Calculated properties

compound & space group & case & method & maximum atomic moment m_max within PBEsol+U+V [μ_B] \\
\hline
β-Mn2V2O7 & C2/m & element: Mn & PBEsol+U+V (U and V by linear response) & 4.19 \\
triclinic NiV₂O₆ & - & element: Ni & PBEsol+U+V (U and V by linear response) & 1.70 \\
vuorelainenite (MnV₂O₄) & - & element: V & PBEsol+U+V (U and V by linear response) & 4.00 \\
gamma-LiFeO₂ & I4₁/amd & element: Fe & PBEsol+U+V (U and V by linear response) & 3.88 \\
spinel CoFe₂O₄ & Fd3̄m & element: Fe & PBEsol+U+V (U and V by linear response) & 3.96 \\